First-principles data

Within r2SCAN meta-GGA, a tetragonal Li2TlAsS4(1 0 0) slab (I-42m, tetragonal) (9.9 Å thick film) is found to have an E_surf of 0.30 J m-2.

a trigonal ordered Al0.5Ga0.5N(11-20) slab (P3m1, trigonal) (7.9 Å thick film) was studied in rSCAN (remark: doubtful: it includes the strain energy of another functional's geometry), where its E_surf equals 2.22 J m-2.

The (010) surface of LaY2RhPd2Sn3 (Amm2) (19.4 Å film) was studied in r2SCAN meta-GGA, where its E_surf equals 1.27 J m-2.

Within PBEsol+SOC, a tetragonal Ni5Cu(1 0 1) slab (P4/mmm, tetragonal) (4.8 Å thick film) is found to have an E_surf of 2.52 J m-2.

Within DFT-LDA, a rhombohedral In4GaTe3Se2(0 1 0) slab (R3m, rhombohedral) (6.3 Å thick film) (remark: doubtful: it includes the strain energy of another functional's geometry) is found to have an E_surf of 0.45 J m-2.

The (001) surface of MgNi4As2 (P42/mnm) (3.7 Å film) was studied in DFT (PBEsol), where its E_surf equals 1.53 J m-2.

a monoclinic Fe2Pd8Au(1 1 0) slab (C2/m, monoclinic) (11.2 Å thick film) was studied in HSE12 (remark: doubtful: it includes the strain energy of another functional's geometry), where its E_surf equals 1.52 J m-2.

Within HSE06 hybrid DFT, a rhombohedral Sc2SbS(11-20) slab (R-3m, rhombohedral) (9.5 Å thick film) (remark: doubtful: it includes the strain energy of another functional's geometry) is found to have an E_surf of 0.90 J m-2.

a tetragonal Y5Ru4Ni(1 0 1) slab (P4/mmm, tetragonal) (13.2 Å thick film) was studied in MACE-MPA-0 (machine-learned potential), where its E_surf equals 1.60 J m-2.

Within rev-vdW-DF2, a tetragonal La5As4Bi(1 1 0) slab (I4/mmm, tetragonal) (12.4 Å thick film) (remark: doubtful: it includes the strain energy of another functional's geometry) is found to have an E_surf of 0.68 J m-2.

a cubic Co2ZnSi(1 1 0) slab (Fm-3m, cubic) (3.9 Å thick film) was studied in r2SCAN meta-GGA, where its E_surf equals 1.93 J m-2.

an orthorhombic TaAu5(0 1 0) slab (Amm2, orthorhombic) (7.0 Å thick film) was studied in HSE06 hybrid DFT (remark: doubtful: it includes the strain energy of another functional's geometry), where its E_surf equals 1.18 J m-2.

Within HSE12, a tetragonal SmNi2Ge2(1 0 0) slab (I4/mmm, tetragonal) (4.1 Å thick film) (remark: doubtful: it includes the strain energy of another functional's geometry) is found to have an E_surf of 1.23 J m-2.

Within HSE06 hybrid DFT, a monoclinic YAgS2(0 0 1) slab (C2/m, monoclinic) (12.2 Å thick film) is found to have an E_surf of 1.02 J m-2.

Within PET-OMat-S (machine-learned potential), the (110) surface of CoPt2 (I41/amd) (4.0 Å film) is found to have an E_surf of 2.07 J m-2.

an orthorhombic Pd4Cu5(0 1 0) slab (Immm, orthorhombic) (8.0 Å thick film) was studied in HISS (remark: doubtful: it includes the strain energy of another functional's geometry), where its E_surf equals 1.65 J m-2.